Calculated properties

Zn3Hg2Se2Te3 in R3m, (11-20) face, 6.5 Å thick film | HSE | calculated smallest direct gap 1.890 eV